Relaxed structures from a DFT study of interstitial As in Ga3AlP4 (P-43m)

They can include metastable forms and reference structures, such as a clean host or a free molecule. Learned potentials proposed many of the starting structures, and made any amorphous part.

A periodic cell (Al12AsGa36P48, charge -1), relaxed in r2SCAN:
97
Lattice="5.4595 10.9189 5.4595 5.4595 5.4595 -10.9189 -5.4595 10.9189 -5.4595" pbc="T T T"
Al 0.003 16.385 -16.349
P 1.368 17.751 -14.983
Ga 2.737 16.376 -13.622
Ga 2.734 21.848 -13.61
P 1.361 14.992 -12.288
P 4.103 17.735 -12.249
Ga 2.705 13.513 -11.014
Ga 2.756 8.204 -10.903
Al -0.03 16.361 -10.943
Ga 2.736 19.089 -10.893
Al 5.427 16.401 -10.807
P 4.028 14.844 -9.685
P 1.334 12.251 -9.558
P -1.381 15.006 -9.553
P 1.273 17.754 -9.594
P 4.114 9.574 -9.533
P 6.836 12.291 -9.529
P 4.08 20.484 -9.54
Ga 2.425 16.12 -8.402
Ga 2.776 5.479 -8.178
Ga 5.477 8.209 -8.165
Ga 2.73 10.93 -8.177
Ga -0.065 13.587 -8.188
Ga 5.464 13.675 -8.173
Ga 8.193 16.395 -8.169
Ga 5.555 19.266 -8.177
Ga 2.719 21.851 -8.177
Ga 5.468 24.55 -8.194
Ga -2.762 10.98 -8.097
As 4.488 16.862 -7.715
P 4.111 6.842 -6.817
P 1.364 9.563 -6.818
P 6.831 9.567 -6.787
P -1.394 12.298 -6.75
P 4.098 12.299 -6.815
P 1.247 14.941 -6.801
P 6.9 14.982 -6.781
P 1.289 20.529 -6.833
P 6.967 20.586 -6.832
P 4.1 23.195 -6.816
P 4.517 18.553 -6.134
Al 0.034 5.482 -5.476
Ga -2.72 8.198 -5.459
Ga 2.74 8.204 -5.459
Ga 8.252 13.628 -5.465
Ga 2.736 13.67 -5.46
Al 5.483 16.427 -5.492
Al 5.446 21.794 -5.459
Al 0.01 10.923 -5.438
Al 5.46 10.939 -5.44
Ga -2.73 13.678 -5.402
Al -0.037 16.386 -5.446
Ga 2.559 19.298 -5.316
P 1.376 6.853 -4.093
P -1.359 9.565 -4.081
P 4.084 9.577 -4.085
P 1.367 12.305 -4.085
P 6.844 12.305 -4.106
P 9.574 15.011 -4.077
P 4.093 15.072 -4.13
P 6.888 17.73 -4.068
P 1.32 17.75 -4.078
P -1.363 15.029 -4.046
P 4.055 20.579 -3.976
Ga -2.62 5.493 -2.777
Ga 5.485 13.702 -2.776
Ga 0.004 2.745 -2.717
Ga 2.726 5.468 -2.729
Ga 0.046 8.244 -2.709
Ga 5.42 8.193 -2.717
Ga 2.734 10.949 -2.711
Ga 0.008 13.647 -2.694
Ga 2.738 16.403 -2.735
Ga -0.024 19.112 -2.708
Ga 5.47 19.111 -2.749
P 1.381 4.1 -1.351
P -1.282 6.809 -1.412
P 4.134 12.332 -1.413
P 1.393 15.022 -1.365
P 6.852 15.033 -1.375
P 4.107 17.759 -1.368
P 4.069 6.837 -1.346
P 1.365 9.62 -1.318
P -1.322 17.715 -1.337
P 1.344 20.477 -1.34
Al 0.029 5.462 0.019
Ga 2.717 8.216 0.023
Al 5.426 10.967 0.003
Ga 8.18 13.638 0
Ga 2.791 13.653 -0.029
Al 0.03 16.353 0.019
P 4.151 15.021 1.327
P 4.094 9.577 1.377
P 6.814 12.296 1.382
P 1.428 12.354 1.358
P 1.392 17.741 1.362
P 4.118 12.293 4.112

A periodic cell (Al6AsGa18P24, charge -1), relaxed in r2SCAN with forces of up to 0.17 eV/Å left:
49
Lattice="-5.4595 -5.4595 5.4595 -5.4595 5.4595 5.4595 -5.4595 0 -10.9189" pbc="T T T"
P -6.827 -1.146 -9.39
Ga -8.223 0.134 -8.065
P -9.564 -1.327 -6.801
P -6.843 1.409 -6.704
Al -10.915 -5.399 -5.447
Ga -8.189 -2.679 -5.44
Al -5.458 -0.002 -5.444
Ga -8.259 2.784 -5.44
P -9.538 -4.057 -4.069
P -6.815 -1.336 -4.067
P -9.579 1.353 -4.068
P -12.259 -1.426 -3.985
Ga -2.685 0.057 -2.759
Ga -5.556 2.629 -2.784
Ga -8.22 0.008 -2.71
Ga -13.555 0.109 -2.744
Ga -10.91 2.792 -2.732
Ga -10.934 -2.771 -2.642
P -9.556 -1.372 -1.352
P -4.095 -1.266 -1.404
P -14.932 -1.193 -1.396
P -6.876 1.341 -1.356
P -9.535 4.142 -1.379
P -12.247 1.45 -1.345
Ga -8.164 -2.767 -0.069
Al -10.922 0.024 -0.017
Al -5.458 0.046 -0.012
Ga -8.166 2.785 -0.031
P -6.794 4.244 1.235
P -9.543 -4.091 1.329
P -6.774 -1.437 1.256
P -9.543 1.402 1.309
P -12.297 -1.352 1.352
P -4.09 1.407 1.36
Ga -8.324 -0.23 2.467
Ga -5.333 3 2.529
Ga -5.428 -2.709 2.735
Ga -13.615 0.025 2.713
Ga -10.881 2.758 2.713
P -9.675 -1.504 4
P -12.23 1.383 4.033
P -6.81 -4.047 4.09
P -7.584 0.343 4.47
As -6.261 2.208 4.526
Al -10.779 0.076 5.349
Ga -8.18 -2.68 5.444
Al -5.525 -0.062 5.487
Ga -8.229 3.049 5.601
P -9.497 1.455 6.807

A periodic cell (Al12AsGa36P48, charge -1), relaxed in r2SCAN:
97
Lattice="5.4595 10.9189 5.4595 5.4595 5.4595 -10.9189 -5.4595 10.9189 -5.4595" pbc="T T T"
Al 0.005 16.371 -16.336
P 1.368 17.753 -14.982
Ga 0.004 13.648 -13.628
Ga 2.685 16.431 -13.524
P 1.336 15.016 -12.235
P 4.05 17.736 -12.187
Al 0.023 10.979 -10.962
Ga 2.755 8.208 -10.944
Ga 2.751 13.668 -10.911
Al -0.003 16.398 -10.885
Al 5.481 16.376 -10.89
Ga 2.753 19.167 -10.862
P 4.121 9.565 -9.569
P 1.39 12.305 -9.558
P -1.363 15.037 -9.524
P 4.115 15.019 -9.531
P 1.376 17.769 -9.537
P 4.15 20.539 -9.55
Ga 0.159 8.409 -8.404
Ga 2.732 5.49 -8.169
Ga 5.463 8.205 -8.174
Ga -2.711 10.938 -8.2
Ga 2.823 10.986 -8.213
Ga 0.004 13.646 -8.192
Ga 5.522 13.676 -8.183
Ga 2.738 16.387 -8.182
Ga 5.488 19.132 -8.199
Ga 2.757 21.862 -8.179
P 1.479 9.661 -6.864
P 4.101 6.843 -6.803
P 6.847 9.565 -6.817
P -1.349 12.278 -6.816
P 4.173 12.301 -6.844
P 1.372 15.009 -6.831
P 6.877 15.032 -6.819
P 9.579 17.721 -6.773
P 4.119 17.76 -6.844
P 1.378 20.493 -6.832
P 6.845 20.506 -6.835
P 4.082 23.25 -6.811
As -0.75 7.628 -6.402
Al 0.015 10.898 -5.463
Ga 2.744 13.6 -5.514
Al 0.004 16.367 -5.461
Al 5.477 16.388 -5.49
Ga 2.743 19.11 -5.489
Ga 2.726 2.771 -5.444
Ga 2.702 8.185 -5.447
Al 5.484 10.917 -5.45
Ga -2.717 13.639 -5.441
Ga 8.225 13.645 -5.449
Ga -2.752 8.431 -5.32
P 4.13 14.947 -4.201
P 4.089 20.552 -4.192
P 1.372 6.782 -4.056
P 4.1 9.558 -4.095
P 1.376 12.262 -4.117
P 6.841 12.292 -4.091
P -1.354 14.997 -4.083
P 9.551 15.023 -4.063
P 1.365 17.749 -4.136
P 6.855 17.753 -4.142
P -1.358 9.702 -3.93
Ga 2.575 16.132 -2.953
Ga -2.687 5.476 -2.733
Ga 2.749 5.487 -2.684
Ga 0.021 8.195 -2.714
Ga 5.463 8.201 -2.717
Ga 2.747 10.928 -2.723
Ga -0.086 13.513 -2.739
Ga 5.471 13.665 -2.726
Ga -2.696 16.383 -2.716
Ga 0.033 19.098 -2.718
Ga 0.025 2.692 -2.643
P 4.113 12.298 -1.36
P 1.245 14.844 -1.427
P 6.823 15.042 -1.368
P -1.321 17.741 -1.353
P 1.358 20.52 -1.375
P 1.398 4.097 -1.333
P -1.34 6.837 -1.342
P 4.12 6.838 -1.335
P 1.39 9.566 -1.347
P 3.327 16.73 -0.957
Al 0.034 5.47 0.008
Ga 2.764 8.21 0.019
Al 5.486 10.939 0.004
Ga 2.748 13.669 0.007
Al 5.411 16.309 0.032
Al 0.114 16.387 -0.042
P 1.402 6.835 1.37
P 4.138 9.57 1.376
P 1.391 12.285 1.377
P 6.833 12.309 1.376
P 1.397 17.796 1.378
P 4.137 14.932 1.479
Ga 2.773 10.931 2.739

A periodic cell (Al6AsGa18P24, charge -1), relaxed in r2SCAN with forces of up to 0.25 eV/Å left:
49
Lattice="-5.4595 -5.4595 5.4595 -5.4595 5.4595 5.4595 -5.4595 0 -10.9189" pbc="T T T"
P -6.819 -1.361 -9.537
P -6.914 1.387 -6.817
Ga -8.201 -2.846 -5.578
Al -10.885 -0.006 -5.435
Al -5.578 0.089 -5.388
Ga -8.192 2.774 -5.419
P -6.853 -1.539 -4.249
P -9.591 -4.082 -4.109
P -9.508 1.335 -4.052
P -4.184 1.433 -4.006
Ga -8.262 -0.337 -2.818
Ga -10.987 -2.765 -2.728
Ga -5.475 -2.726 -2.711
Ga -10.856 2.787 -2.717
Ga -2.824 0.063 -2.615
P -6.313 0.33 -1.81
As -7.392 2.301 -1.795
P -12.266 1.369 -1.495
P -6.849 -4.066 -1.337
P -4.019 -1.476 -1.288
P -9.641 -1.448 -1.336
P -15.022 -1.336 -1.334
P -9.653 4.271 -1.3
Al -10.887 0.122 -0.102
Ga -8.237 -2.757 0.049
Al -0.035 0.006 0.021
Al -5.406 -0.212 0.162
Ga -8.294 3 0.228
P -12.288 -1.144 1.222
P -9.539 1.389 1.384
P -4.144 1.38 1.377
P -6.877 -1.43 1.466
P -6.832 4.234 1.512
Ga -10.862 -2.366 2.646
Ga -2.772 -0.011 2.736
Ga -13.673 0.052 2.737
Ga -5.493 -2.768 2.791
Ga -8.156 0.053 2.763
Ga -5.461 2.773 2.77
P -4.114 -1.394 4.099
P -6.75 1.349 4.115
P -6.869 -4.079 4.167
P -9.516 -1.237 4.156
Ga -8.228 -2.711 5.478
Al -10.953 0.054 5.503
Ga -8.113 2.656 5.497
P -6.839 -1.372 6.815
P -9.558 1.374 6.863
Ga -8.194 -0.026 8.169

A periodic cell (Al6AsGa18P24, charge +1), relaxed in r2SCAN:
49
Lattice="-5.4595 -5.4595 5.4595 -5.4595 5.4595 5.4595 -5.4595 0 -10.9189" pbc="T T T"
P -6.867 1.034 -6.734
Ga -8.087 2.726 -5.532
Ga -8.183 -2.729 -5.411
Al -5.351 -0.141 -5.404
P -9.341 -4.43 -4.191
P -4.032 1.314 -4.11
P -9.47 1.38 -4.147
P -6.793 -1.405 -4.049
As -11.422 -3.871 -3.343
Ga -10.926 -1.697 -2.801
Ga -8.045 0.103 -2.765
Ga -10.88 2.688 -2.754
Ga -2.682 -0.049 -2.735
P -4.065 -1.383 -1.371
P -6.71 1.394 -1.365
P -9.49 3.998 -1.365
P -9.386 -1.151 -1.272
P -12.278 1.383 -1.346
Ga -8.154 -2.794 -0.029
Al -5.41 -0.031 -0.01
Ga -8.119 2.682 0.011
Al -10.885 0.09 0.061
P -12.154 -1.433 1.326
P -6.838 -1.369 1.329
P -6.777 4.091 1.325
P -4.03 1.294 1.368
P -9.512 1.398 1.405
Ga -5.41 2.711 2.618
Ga -10.796 -2.751 2.718
Ga -5.547 -2.75 2.71
Ga -2.825 -0.225 2.746
Ga -8.168 -0.016 2.72
Ga -13.505 -0.176 2.776
Ga -10.886 2.712 2.767
P -6.792 1.42 3.981
P -4.028 4.014 3.996
P -6.784 -4.16 4.098
P -4.193 -1.476 4.15
P -9.48 -1.392 4.103
P -12.247 1.319 4.074
Al -5.412 0.146 5.337
Al -10.875 -0.025 5.437
Ga -8.173 2.677 5.415
Al -5.419 5.292 5.381
Ga -8.105 -2.779 5.496
P -7.011 -0.945 6.63
P -9.622 1.432 6.797
P -6.815 3.992 6.799
Ga -8.313 0.165 8.224

A periodic cell (Al6AsGa18P24, charge +1), relaxed in r2SCAN with forces of up to 0.11 eV/Å left:
49
Lattice="-5.4595 -5.4595 5.4595 -5.4595 5.4595 5.4595 -5.4595 0 -10.9189" pbc="T T T"
Ga -8.032 -0.036 -8.195
P -9.432 -1.298 -6.824
P -6.744 1.353 -6.815
Ga -8.187 -2.767 -5.465
Al -5.427 -0.068 -5.461
Ga -8.177 2.688 -5.477
Al -10.874 -0.037 -5.449
P -9.609 -4.146 -4.166
P -6.795 -1.429 -4.109
P -9.514 1.34 -4.112
P -12.257 -1.293 -4.007
Ga -10.888 -2.755 -2.762
Ga -8.144 -0.029 -2.804
Ga -10.897 2.678 -2.758
Ga -13.641 -0.029 -2.63
P -9.54 -1.332 -1.452
P -6.771 1.311 -1.454
P -12.274 1.366 -1.359
P -9.547 4.038 -1.382
P -4.177 -1.705 -1.308
Ga -8.16 -2.631 -0.115
Al -5.373 -0.014 -0.088
Ga -8.234 2.563 -0.107
Al -10.934 -0.047 -0.049
P -9.667 -3.872 1.229
P -6.713 3.736 1.22
P -12.345 -1.33 1.328
P -6.763 -1.344 1.294
P -3.924 1.244 1.287
P -9.553 1.259 1.323
Ga -11.004 -2.616 2.722
Ga -5.306 -2.559 2.681
Ga -13.727 -0.011 2.693
Ga -8.157 -0.039 2.709
Ga -5.296 2.497 2.68
Ga -10.978 2.557 2.655
Ga -8.14 -4.425 2.756
As -7.569 4.345 3.281
P -9.576 -1.334 4.107
P -12.352 1.301 4.09
P -6.788 1.273 4.091
P -4.098 4.009 4.067
P -6.628 -3.652 4.261
Al -5.549 5.391 5.337
Al -10.978 -0.02 5.488
Ga -8.202 -2.554 5.58
Ga -8.202 2.502 5.58
P -6.811 4.004 6.788
P -9.612 1.251 6.936

A periodic cell (Al12AsGa36P48, charge +1), relaxed in r2SCAN:
97
Lattice="5.4595 10.9189 5.4595 5.4595 5.4595 -10.9189 -5.4595 10.9189 -5.4595" pbc="T T T"
Ga 2.737 21.831 -13.632
Ga 2.811 16.439 -12.717
P 4.087 12.287 -12.278
P 1.293 14.912 -12.08
P 4.259 17.94 -11.853
Ga 2.767 8.174 -10.908
Al 0.028 10.909 -10.908
Ga 2.783 13.572 -10.814
Al -0.037 16.403 -10.824
Al 5.565 16.35 -10.746
Ga 2.706 19.238 -10.692
P 4.189 9.497 -9.557
P 1.414 12.222 -9.522
P 6.825 12.275 -9.538
P -1.405 15.044 -9.532
P 4.119 14.989 -9.486
P 1.356 17.752 -9.48
P 4.136 20.558 -9.429
Ga 0.065 13.693 -8.26
Ga 2.743 5.448 -8.19
Ga 2.822 10.866 -8.193
Ga 5.482 24.565 -8.214
Ga 5.54 8.124 -8.146
Ga 5.486 13.617 -8.136
Ga 2.75 16.375 -8.145
Ga 5.495 19.103 -8.147
Ga 2.742 21.891 -8.106
P 1.444 9.514 -6.886
As -1.348 12.293 -6.901
P 4.125 6.793 -6.819
P 6.867 9.529 -6.79
P 4.118 12.248 -6.795
P 1.379 15 -6.814
P 6.857 14.996 -6.802
P 4.123 17.734 -6.803
P 1.373 20.481 -6.794
P 6.86 20.473 -6.798
P 4.139 23.242 -6.781
Ga -2.759 13.785 -5.586
Ga 2.763 8.185 -5.47
Al 0.098 10.876 -5.547
Ga 2.725 13.606 -5.452
Al -0.015 16.341 -5.456
Al 5.476 16.348 -5.451
Ga 2.733 19.083 -5.457
Ga 2.734 2.746 -5.45
Al 5.479 10.891 -5.431
Ga 8.204 13.619 -5.44
P -1.337 9.401 -4.378
P -4.098 12.276 -4.321
P 1.335 6.88 -4.123
P 4.103 9.539 -4.077
P 1.353 12.241 -4.083
P 6.839 12.268 -4.074
P -1.393 14.989 -4.083
P 4.096 14.975 -4.112
P 9.574 15.007 -4.096
P 1.36 17.704 -4.117
P 6.851 17.723 -4.112
P 4.118 20.439 -4.124
P -2.112 11.397 -3.909
Ga 2.72 16.322 -2.765
Ga -0.023 19.059 -2.778
Ga 5.487 19.084 -2.755
Ga 2.711 21.794 -2.82
Ga 2.707 5.527 -2.749
Ga -0.036 8.212 -2.709
Ga 5.447 8.198 -2.671
Ga 2.742 10.914 -2.72
Ga -0.04 13.592 -2.721
Ga 5.467 13.639 -2.728
P 1.352 20.426 -1.45
P 1.319 4.176 -1.445
P 1.338 9.578 -1.358
P 4.098 12.281 -1.364
P 1.35 14.992 -1.376
P 6.836 15.012 -1.369
P -1.356 17.728 -1.358
P 4.114 17.677 -1.439
P 4.078 6.819 -1.338
Ga 2.667 18.976 -0.155
Al -0.026 21.755 -0.093
Al 0.01 5.47 0
Ga 2.705 8.183 0.004
Al 5.445 10.912 0.004
Ga 2.736 13.649 -0.007
Al 0.004 16.361 0.003
Al 5.469 16.374 -0.013
P 6.811 12.287 1.338
P 4.096 15.023 1.348
P 4.078 9.541 1.354
P 1.451 12.297 1.442
P 1.373 17.73 1.356
Ga 5.457 13.648 2.7
Ga 2.74 16.367 2.729
Ga 2.774 10.899 2.768
P 4.119 12.287 4.089

A periodic cell (Al6AsGa18P24, charge +3), relaxed in r2SCAN:
49
Lattice="-5.4595 -5.4595 5.4595 -5.4595 5.4595 5.4595 -5.4595 0 -10.9189" pbc="T T T"
P -6.832 1.286 -6.798
Ga -8.087 2.799 -5.533
Ga -8.26 -2.667 -5.372
Al -5.424 -0.025 -5.437
P -9.513 -4.175 -4.107
P -6.763 -1.423 -4.092
P -4.091 1.33 -4.065
P -9.517 1.377 -4.115
Ga -10.909 -2.925 -2.726
As -10.893 -0.034 -2.716
Ga -7.996 -0.015 -2.71
Ga -2.717 -0.046 -2.721
Ga -5.424 2.693 -2.705
Ga -10.907 2.886 -2.725
P -4.08 -1.38 -1.35
P -9.514 -1.423 -1.32
P -12.294 1.371 -1.335
P -6.78 1.371 -1.315
P -9.509 4.094 -1.328
Al -5.44 -0.042 0.015
Ga -8.167 2.71 0.027
Ga -8.075 -2.862 0.111
Al -10.898 -0.01 0.16
P -1.387 -1.364 1.344
P -12.27 -1.4 1.415
P -6.812 -1.385 1.382
P -4.098 1.335 1.384
P -9.513 1.364 1.402
P -6.814 4.078 1.367
Ga -5.467 -2.763 2.728
Ga -8.175 -0.036 2.738
Ga -2.735 -0.023 2.718
Ga -5.473 2.701 2.705
Ga -13.617 -0.022 2.765
Ga -10.875 2.697 2.771
P -6.805 -4.13 4.082
P -9.537 -1.385 4.096
P -4.077 -1.403 4.07
P -12.249 1.334 4.097
P -6.838 1.368 4.072
P -4.13 4.044 4.107
Al -5.459 -0.008 5.321
Ga -8.271 -2.857 5.372
Ga -8.186 2.71 5.449
Al -10.908 -0.044 5.466
Al -5.47 5.436 5.454
P -6.834 -1.424 6.796
P -9.573 1.375 6.794
Ga -8.35 -0.02 8.179

A periodic cell (Al6AsGa18P24, atomic moments summing to 0.5 μB), relaxed in r2SCAN with forces of up to 0.27 eV/Å left:
49
Lattice="-5.4595 -5.4595 5.4595 -5.4595 5.4595 5.4595 -5.4595 0 -10.9189" pbc="T T T"
P -6.838 1.354 -6.84
P -9.557 -1.267 -6.738
Al -5.474 -0.017 -5.501
Ga -8.205 2.703 -5.46
Ga -8.214 -2.72 -5.445
P -9.547 -4.137 -4.13
P -12.206 -1.468 -4.067
P -6.86 -1.33 -4.111
P -9.589 1.39 -4.079
Ga -5.495 -2.682 -2.764
Ga -2.727 0.07 -2.834
Ga -5.466 2.673 -2.819
Ga -10.861 -2.806 -2.725
Ga -8.23 0.014 -2.743
Ga -10.938 2.739 -2.731
Ga -13.516 -0.16 -2.567
P -4.092 -1.264 -1.474
P -9.565 -1.362 -1.386
P -6.84 1.369 -1.406
P -9.563 4.101 -1.402
P -12.285 1.389 -1.338
Ga -8.178 -2.703 -0.035
Al -10.922 0.004 -0.005
Al -5.489 0.012 -0.021
Al -0.024 0.001 -0.014
Ga -8.185 2.751 -0.039
As -4.916 -3.19 0.911
P -9.559 -4.09 1.262
P -12.288 -1.386 1.327
P -9.609 1.441 1.324
P -4.109 1.367 1.332
P -6.812 4.124 1.319
P -1.389 -1.346 1.374
P -6.967 -1.213 1.386
Ga -13.655 -0.023 2.671
Ga -2.766 0.023 2.716
Ga -8.315 0.106 2.724
Ga -5.449 2.745 2.66
Ga -5.672 -2.45 2.991
P -9.586 -1.439 3.988
P -12.313 1.356 4.015
P -6.803 1.396 4.019
P -6.868 -4.094 4.104
P -4.129 4.055 4.116
Al -10.929 -0.069 5.327
Ga -8.101 2.858 5.309
Ga -8.215 -2.718 5.455
Al -5.519 0.048 5.511
P -8.847 0.605 6.362

A periodic cell (Al12AsGa36P48, atomic moments summing to 0.5 μB), relaxed in r2SCAN with forces of up to 0.12 eV/Å left:
97
Lattice="5.4595 10.9189 5.4595 5.4595 5.4595 -10.9189 -5.4595 10.9189 -5.4595" pbc="T T T"
Ga 2.719 16.394 -13.655
Ga 2.708 10.944 -13.623
Ga -0.008 13.66 -13.641
P 4.089 12.311 -12.28
P 1.351 15.039 -12.284
P 4.085 17.751 -12.289
Al -0.006 10.929 -10.897
Al 5.443 10.932 -10.92
Ga 2.721 13.67 -10.923
Al -0.013 16.398 -10.917
Ga 2.732 19.117 -10.918
Al 5.424 21.84 -10.883
P 4.078 9.557 -9.568
P 1.35 12.308 -9.567
P 4.083 15.034 -9.56
P 1.362 17.756 -9.556
P -1.371 15.038 -9.543
P 4.184 20.369 -9.509
P 6.803 23.219 -9.546
Ga 5.449 8.145 -8.256
Ga 2.696 5.482 -8.179
Ga -0.015 8.196 -8.17
Ga -2.731 10.933 -8.179
Ga 2.705 10.931 -8.218
Ga 8.171 10.925 -8.205
Ga -0.007 13.659 -8.188
Ga 5.451 13.658 -8.202
Ga 2.723 16.387 -8.184
Ga 5.509 19.039 -8.149
Ga 2.88 21.685 -8.026
P 6.809 9.479 -6.918
P 4.064 12.278 -6.862
P 6.829 15.082 -6.891
P 4.085 6.837 -6.831
P 1.357 9.571 -6.827
P -1.366 12.298 -6.82
P 1.357 15.02 -6.828
P 4.096 17.728 -6.803
P 9.542 17.76 -6.834
P 1.345 20.462 -6.78
P 6.81 20.485 -6.809
P 4.101 23.237 -6.779
Al 5.458 10.85 -5.572
Ga 8.308 13.748 -5.612
Ga 2.738 8.225 -5.457
Al -0.002 10.934 -5.458
Ga -2.738 13.66 -5.467
Al -0.017 16.385 -5.479
Ga 8.176 19.113 -5.46
Ga 2.713 2.747 -5.418
Al -0.026 5.543 -5.388
Ga -2.752 8.221 -5.44
Ga 2.727 13.671 -5.445
Al 5.436 16.358 -5.421
Ga 2.742 19.101 -5.446
P 7.53 11.559 -4.538
As 5.998 13.181 -4.48
P 1.365 6.891 -4.064
P -1.374 9.581 -4.092
P 4.118 9.593 -4.093
P -4.103 12.258 -4.144
P 1.351 12.311 -4.095
P -1.377 15.03 -4.107
P 9.537 15.03 -4.079
P 1.32 17.789 -4.135
P 6.801 17.755 -4.092
P 4.087 20.482 -4.082
P 3.927 15.166 -4.021
Ga 0.007 19.149 -2.789
Ga -0.013 2.76 -2.715
Ga 2.72 5.487 -2.727
Ga -0.008 8.235 -2.71
Ga 5.461 8.201 -2.734
Ga 2.735 10.963 -2.743
Ga -0.019 13.668 -2.728
Ga 2.6 16.496 -2.685
Ga 5.209 13.933 -2.415
P 1.359 4.122 -1.363
P 4.085 6.849 -1.369
P 1.374 9.594 -1.373
P -1.303 17.752 -1.444
P 1.352 20.482 -1.381
P 4.029 12.305 -1.277
P 1.319 15.044 -1.345
P 4.06 17.778 -1.337
P 6.822 15.117 -1.25
Ga 2.717 8.209 -0.008
Al -0.01 10.929 -0.008
Al 5.462 10.949 0.02
Ga 2.674 13.697 0.046
P 1.354 6.839 1.349
P 4.086 9.582 1.339
P 1.356 12.286 1.352
P 6.812 12.305 1.39
P 4.072 15.052 1.39
Ga 2.74 10.957 2.676
Al 5.44 10.913 5.434

A periodic cell (Al6AsGa18P24, atomic moments summing to 0.5 μB), relaxed in r2SCAN with forces of up to 0.19 eV/Å left:
49
Lattice="-5.4595 -5.4595 5.4595 -5.4595 5.4595 5.4595 -5.4595 0 -10.9189" pbc="T T T"
Ga -8.096 -0.152 -8.174
P -6.831 1.329 -6.831
P -9.479 3.994 -6.682
Ga -8.215 -2.762 -5.482
Al -5.473 -0.005 -5.496
Al -10.947 -0.098 -5.407
Ga -8.107 2.671 -5.362
P -6.855 -1.346 -4.165
P -9.609 -4.103 -4.135
P -9.555 1.302 -4.097
Ga -5.493 -2.677 -2.832
Ga -10.967 2.642 -2.794
Ga -10.951 -2.766 -2.728
Ga -8.19 -0.032 -2.729
Ga -2.882 0.101 -2.721
Ga -5.513 2.768 -2.719
P -6.887 -3.979 -1.51
P -9.665 4.075 -1.48
P -9.596 -1.367 -1.385
P -4.134 -1.371 -1.404
P -12.341 1.325 -1.402
P -6.836 1.357 -1.36
Ga -8.345 2.686 -0.139
Ga -8.237 -2.724 -0.032
Al -10.965 -0.008 -0.024
Al -5.476 -0.027 0.009
P -7.376 4.54 0.879
P -9.661 -4.02 1.341
P -6.849 -1.393 1.334
P -9.589 1.359 1.329
P -12.292 -1.338 1.402
P -3.992 1.167 1.41
As -5.394 3.819 1.555
Ga -5.5 -2.747 2.716
Ga -8.232 -0.052 2.655
Ga -13.712 0.013 2.69
Ga -5.199 2.218 3.182
P -6.86 -4.127 4.075
P -9.58 -1.357 4.054
P -4.123 -1.406 4.087
P -6.944 1.2 4.199
Al -10.968 0.158 5.272
Ga -8.242 2.744 5.444
Al -5.485 5.411 5.431
Ga -8.244 -2.758 5.474
P -9.603 1.387 6.791
P -6.803 4.008 6.766
P -6.87 -1.429 6.851
Ga -8.278 -0.065 8.162

A periodic cell (Al6AsGa18P24, atomic moments summing to 0.5 μB), relaxed in r2SCAN with forces of up to 0.24 eV/Å left:
49
Lattice="-5.4595 -5.4595 5.4595 -5.4595 5.4595 5.4595 -5.4595 0 -10.9189" pbc="T T T"
P -6.841 1.336 -6.829
Al -5.476 -0.009 -5.457
Ga -8.218 2.663 -5.462
Ga -8.239 -2.596 -5.321
P -9.556 -4.121 -4.133
P -9.581 1.332 -4.056
P -4.108 1.343 -4.103
P -6.831 -1.272 -3.989
Ga -2.746 -0.03 -2.756
Ga -10.836 2.873 -2.824
Ga -10.928 -2.789 -2.739
Ga -5.485 2.663 -2.717
Ga -8.211 0.034 -2.639
As -13.093 1.751 -2.222
P -6.849 -4.089 -1.419
P -9.562 -1.424 -1.369
P -4.106 -1.36 -1.365
P -9.51 4.153 -1.369
P -6.845 1.361 -1.304
P -11.572 1.817 -0.569
Ga -8.188 -2.765 -0.002
Al -5.482 -0.03 0.01
Ga -8.239 2.697 0.027
Al -10.802 -0.187 0.177
P -1.376 -1.294 1.277
P -12.326 -1.453 1.388
P -6.832 -1.392 1.366
P -4.119 1.331 1.363
P -6.863 4.06 1.355
P -9.487 1.29 1.476
Ga -5.453 -2.762 2.691
Ga -13.631 0.016 2.696
Ga -2.745 -0.014 2.72
Ga -10.907 2.722 2.732
Ga -5.526 2.662 2.714
Ga -8.148 -0.062 2.805
P -6.836 -4.115 4.017
P -9.58 -1.425 4.083
P -4.144 -1.335 4.099
P -6.848 1.343 4.138
P -4.166 3.986 4.091
Al -5.467 -5.429 5.37
Ga -8.218 -2.822 5.404
Al -11.026 -0.07 5.359
Al -5.503 0.003 5.485
Ga -8.231 2.709 5.455
P -6.824 -1.496 6.745
P -9.689 1.278 6.684
Ga -8.408 -0.32 7.952

A periodic cell (Al6AsGa18P24, charge +2, atomic moments summing to 0.5 μB), relaxed in r2SCAN with forces of up to 0.14 eV/Å left:
49
Lattice="-5.4595 -5.4595 5.4595 -5.4595 5.4595 5.4595 -5.4595 0 -10.9189" pbc="T T T"
Ga -8.089 0.064 -8.214
P -9.429 -1.39 -6.784
P -6.798 1.408 -6.813
Al -5.469 -0.005 -5.476
Ga -8.173 2.76 -5.474
Ga -8.088 -2.843 -5.367
Al -10.904 0.038 -5.336
P -9.566 -4.105 -4.089
P -12.273 -1.358 -4.096
P -6.831 -1.35 -4.099
P -9.516 1.414 -4.082
P -4.126 1.352 -4.096
P -12.251 4.109 -4.097
Ga -2.743 0.003 -2.757
Ga -10.908 -2.723 -2.742
Ga -5.477 -2.704 -2.737
Ga -13.618 0.003 -2.733
Ga -8.185 0.008 -2.737
Ga -10.899 2.748 -2.726
P -9.556 -1.353 -1.389
P -14.987 -1.327 -1.37
P -4.114 -1.334 -1.386
P -12.258 1.367 -1.391
P -6.844 1.401 -1.394
P -9.555 4.115 -1.375
Ga -8.309 -2.853 -0.117
Al -5.46 0.061 -0.073
Al -10.92 -0.002 -0.017
Ga -8.184 2.766 -0.031
P -6.891 -1.402 1.225
P -12.281 -1.345 1.346
P -9.597 1.438 1.304
P -4.068 1.415 1.33
P -6.837 4.127 1.339
Ga -5.441 -2.945 2.721
Ga -10.944 -2.721 2.693
Ga -13.652 -0.014 2.711
Ga -8.389 0.061 2.711
Ga -5.427 2.842 2.693
As -5.72 -0.31 2.943
P -6.86 -4.123 4.105
P -9.587 -1.373 4.077
P -12.278 1.36 4.056
P -6.856 1.496 4.119
Ga -8.162 -2.668 5.423
Al -10.938 0.003 5.428
Ga -8.266 2.86 5.523
P -9.509 1.325 6.771
Al -10.906 0.006 10.905
